crystal  symmetry  system  measured  functional  remark  result
complexation equilibrium [Al(C₂H₄NO₂)₂(H₂O)₂]⁺ + C₂H₄NO₂⁻ ⇄ [Al(C₂H₄NO₂)₃] + 2 H₂O in water  -  ligand, in any protonation state: glycinate  -  PBE0-D3(BJ)/SMD//B3LYP-D4 with no outer waters  the same calculation in ωB97M-V/SMD missed its lab check; the method's mean absolute error on like measurements is 10.0 log units  log₁₀ K_bind (25 °C) 15.8
zinc-blende CdTe  F-43m  Cl on Te's site next to P on Te's site, charge 0, Cs symmetry, local vibrational mode: the 3rd highest of 4, mainly a stretch of Cd-P  -  RPBE at r²SCAN's lattice  -  harmonic vibrational frequency (64-site supercell, single k-point) 285 cm⁻¹
cubic Nb  No. 229  shear plane (112), shear direction [111̄], remaining stresses zero  -  RPBE  past the first instability in r2SCAN  true shear stress τ at γ = 31.5% 11.9 GPa; true shear stress τ at γ = 35% 12.7 GPa; true shear stress τ at γ = 38.5% 13.2 GPa; true shear stress τ at γ = 42% 13.2 GPa; true shear stress τ at γ = 42.9% 13.2 GPa; true shear stress τ at γ = 43.8% 11.8 GPa
cubic NTi (243)  No. 225  unreconstructed step, vicinal (111) with Ti-terminated terraces, second-lowest-energy edge in PBEsol at midway chemical potentials, least-coordinated atom Ti (2 neighbours), stoichiometric  NTi (Fm-3m): work function 3.74 eV  LDA on rescaled PBEsol geometries  not checked against measurements  work function φ 4.1 eV
AlN  -  Be-for-Al substitution complexed with a Ti-for-Al substitution, charge +1, spin 1/2, about Cs symmetry, nucleus: Al with 4 N at 1.89 to 1.90 Å, 2.84 Å from the atom with the most spin  -  HSE06  -  ²⁷Al quadrupolar coupling constant 1.43 MHz; asymmetry parameter η 0.11; integrated spin magnetization in the atom's Voronoi volume -0.003 electrons; net s-electron spin within the atom's projector augmented-wave sphere 0.001 electrons; p-orbital spin population in the atom's PAW sphere -0.002 electrons; integrated d spin density inside the atomic PAW sphere -0.001 electrons
interstitial hydrogen in amorphous tin zinc oxide (Sn:Zn = 1:1)  -  structure 5, 155 atoms per cell, EF = EC, μ = ½E(H₂)  -  DD-PBE0  a learned potential made the glass; not checked against measurements; includes a lasting rearrangement of the glass  ΔEf of OH adjacent to two trapped electrons at its lowest-energy site (q = -1) -0.14 eV
HfF₄ (100)  -  ligand transfer F* + Ti(NMe2)4 → NMe2* + TiF(NMe2)3, which hands NMe2 to a top Hf atom (originally bonded to 6 F), in-plane supercell area: 1.52 nm2  -  RPBE//r²SCAN+rVV10  not checked against measurements  energy of the lowest-energy bound state located relative to the separated reactants -0.28 eV; energy of the separated products relative to the most strongly bound state found 0.01 eV
OH-terminated α-Al₂O₃(0001) with 15.3 bridging OH nm⁻²  -  band of the symmetric C-H stretch of CH3 bonded to Si (3 modes per cell) at the reacting site before the step O-SiMe3* + Al2Me6 → O-Al2Me5* + SiMe4 (earlier: SiMe3(NMe2) binds at O-H and loses NMe2 as HNMe2), slab model with a cell area of 1.4 nm²  -  PBEsol  not checked against measurements  surface-normal component of the infrared intensity per cell 1.8 km/mol
a Ga vacancy near the interface of Al2O3 on Ga-terminated GaAs(001)  -  9.0 Å into the GaAs from interface 2, the lower cation-terminated (001) face of GaAs against Al2O3, at a site bonded to 4 As, Fermi level at the VBM of GaAs, against α-Ga  -  HISS  one site in one model; a hybrid's energy for a metal is a doubtful reference; not checked against measurements  formation energy for a defect charge of -1 4.89 eV; formation energy for a defect charge of -2 5.48 eV; formation energy for a defect charge of -3 6.39 eV
pristine Mo(110)  -  C atom (bonded to 3 H and C; one of 8 alike) of intact adsorbed Hf(NEt2)4, coverage 0.65 × 10¹⁴ cm⁻²  -  PBEsol ΔSCF on r²SCAN+rVV10 geometries  not checked against measurements  core-level C 1s binding-energy shift (relative to C bonded to 3 H and C in gaseous Hf(NEt2)4, after adding the adsorbate-free surface's work function) -0.33 eV
cubic AlNi  No. 221  randomly distributed substitutional Ru on Ni sites, 24% of Ni sites, equivalent to 11.8 per 100 total lattice sites  -  LDA on PBEsol geometries  -  density of states at the Fermi level 0.44 states/(eV atom)
Ge(110), with one H on each top Ge atom, after adsorbing 0.7 HCl per nm²  -  reaction HCl(g) → HCl(surface, split or whole), 1.36 nm² cell  -  rev-vdW-DF2//r²SCAN+rVV10  r2SCAN+rVV10 missed its lab check on metals; a rebuilt layer, which a real surface needn't reach  coverage-averaged reaction energy, 0 → this coverage -0.15 eV